Calculated properties

MgZn5O6 (magnesium zinc oxide) (Cm, monoclinic) by HSE -> computed Eg (direct) 2.81 eV